DFT results

Within r2SCAN molecular dynamics, the B primary knock-on atom (PKA) in boron nitride (hexagonal BN structure, bonded to 3 N, 192-atom cell at 0 K, at r2SCAN+rVV10's lattice, kicked about 3° off [11-20], 33° from pointing at a bonded neighbour, on a line that passes 0.1 Å from the B atom 2.5 Å ahead) is found to have a maximum displacement of the primary knock-on atom after a recoil of 11.9 eV of 1.00 Å, a maximum displacement of the primary knock-on atom after a recoil of 14.3 eV of 1.32 Å, a maximum displacement of the primary knock-on atom after a recoil of 17.2 eV of 1.53 Å, a maximum displacement of the primary knock-on atom after a recoil of 20.6 eV of 1.66 Å, a maximum displacement of the primary knock-on atom after a recoil of 24.8 eV of 1.75 Å and a maximum displacement of the primary knock-on atom after a recoil of 29.7 eV of 1.83 Å.
The S primary knock-on atom (PKA) in tungsten(IV) sulfide (2H polytype, coordinated by 3 W, 150-atom supercell, T = 0 K, r2SCAN+rVV10 lattice parameters, recoil direction about 3° from [10-10] and 65° from the direction to a bonded neighbor, impact parameter 1.4 Å with the W atom 3.7 Å ahead) was studied in r2SCAN molecular dynamics (remark: may be off, as a trajectory didn't conserve energy well), where its maximum displacement of the primary knock-on atom after a recoil of 24.8 eV equals 6.14 Å.
The Hf primary knock-on atom (PKA) in hafnium(IV) oxide (monoclinic baddeleyite, a < b < c, β = 99°, bonded to 7 O, 192-atom supercell at 0 K, recoil along [-0.6 -0.44 1], 25° from pointing at a bonded neighbour, impact parameter 0.9 Å to the O atom 2.0 Å ahead) was studied in r2SCAN molecular dynamics (remark: may be off, as a trajectory didn't conserve energy well), where its maximum displacement of the primary knock-on atom after a recoil of 17.2 eV equals 1.55 Å.
Within r2SCAN molecular dynamics, the Sb primary knock-on atom (PKA) in diantimony tritelluride (tetradymite structure, recoil atom with 6 Te bonds, 140-atom supercell at 0 K, r2SCAN+rVV10 equilibrium lattice, kicked along [-0.07 1 -0.93 -0.04], 44° off the nearest bond, line of flight 2.0 Å from the Sb atom 3.8 Å ahead) is found to have a maximum displacement of the primary knock-on atom after a recoil of 6.91 eV of 2.90 Å, a maximum displacement of the primary knock-on atom after a recoil of 8.29 eV of 3.15 Å, a maximum displacement of the primary knock-on atom after a recoil of 9.09 eV of 3.39 Å and a maximum displacement of the primary knock-on atom after a recoil of 9.95 eV of 3.59 Å.
Within r2SCAN molecular dynamics, the N primary knock-on atom (PKA) in trisilicon tetranitride (182-atom β-Si3N4 supercell at 0 K, primary knock-on atom on a threefold axis with 3 Si nearest neighbours, launched roughly 3° off [10-10], 6° from head-on with one of them, on a line missing the Si atom 1.7 Å ahead by 0.2 Å) is found to have a maximum displacement of the primary knock-on atom after a recoil of 35.7 eV of 1.34 Å, a maximum displacement of the primary knock-on atom after a recoil of 42.8 eV of 1.47 Å, a maximum displacement of the primary knock-on atom after a recoil of 46.9 eV of 2.43 Å and a maximum displacement of the primary knock-on atom after a recoil of 51.4 eV of 2.26 Å.
Within r2SCAN molecular dynamics, the S primary knock-on atom (PKA) in moly disulfide (2H polytype, 3-fold Mo-coordinated, 150-atom supercell at 0 K, r2SCAN+rVV10 lattice constants, recoil ~3° off a bond axis, pointing away from that neighbour, 98° from the nearest bond direction, 133° from the c axis, impact parameter 0.2 Å to the S atom 4.8 Å ahead) is found to have a maximum displacement of the primary knock-on atom after a recoil of 6.91 eV of 1.91 Å, a maximum displacement of the primary knock-on atom after a recoil of 8.29 eV of 2.51 Å, a maximum displacement of the primary knock-on atom after a recoil of 9.09 eV of 4.70 Å and a maximum displacement of the primary knock-on atom after a recoil of 9.95 eV of 6.04 Å.
Within r2SCAN molecular dynamics, the O primary knock-on atom (PKA) in silicon(IV) oxide (180-atom α-quartz-type supercell at 0 K, primary knock-on atom with 2 bonded Si neighbors, impulse approx. 3° from a PKA→Si bond vector and 3° from the direction toward a bonded neighbor, polar angle 71° from c, Si atom at forward distance 1.6 Å and perpendicular distance 0.1 Å) (remark: the pseudopotentials are a few % off in the closest collision) is found to have a maximum displacement of the primary knock-on atom after a recoil of 46.9 eV of 2.55 Å and a maximum displacement of the primary knock-on atom after a recoil of 51.4 eV of 4.08 Å.
A recoiling Ga atom in GaN (P63mc) (wurtzite structure, bonded to 4 N, 192-atom cell at 0 K, kicked along [-0.52 1 -0.48 0.13], 41° from pointing at a bonded neighbour, on a line that passes 0.5 Å from the Ga atom 3.2 Å ahead) was studied in r2SCAN molecular dynamics, where its maximum displacement of the primary knock-on atom after a recoil of 11.9 eV equals 1.70 Å, its maximum displacement of the primary knock-on atom after a recoil of 14.3 eV equals 1.85 Å, its maximum displacement of the primary knock-on atom after a recoil of 17.2 eV equals 2.00 Å, its maximum displacement of the primary knock-on atom after a recoil of 20.6 eV equals 2.15 Å, its maximum displacement of the primary knock-on atom after a recoil of 24.8 eV equals 2.33 Å and its maximum displacement of the primary knock-on atom after a recoil of 29.7 eV equals 2.51 Å.
The O primary knock-on atom (PKA) in indium gallium zinc oxide (layered, Ga/Zn ordering, b < a < c, PKA with 2 Ga and 2 Zn nearest neighbours, 182 atoms at 0 K, fired in the [0.39 -1 -0.17] direction, 62° from the closest bond, track passing 0.5 Å from the O atom 4.2 Å ahead) was studied in r2SCAN molecular dynamics (remark: may be off, as a trajectory didn't conserve energy well), where its maximum displacement of the primary knock-on atom after a recoil of 14.3 eV equals 4.03 Å.